one added water molecule (whole or as two hydroxyls) in amorphous InGaZnO4 of low density (5.53 g/cm³) (at a site beside a void where it rests at charge 0 as two hydroxyls, with O bonded to Ga at 1.97 Å, In at 2.15 Å, and O bonded to Ga at 1.93 Å, In at 2.16 Å) was studied in DD-PBE0 (remark: a learned potential made the glass; not checked against measurements, and a related check on crystals missed; one site in one model), where its energy of two hydroxyls relative to the intact molecule equals -0.06 eV.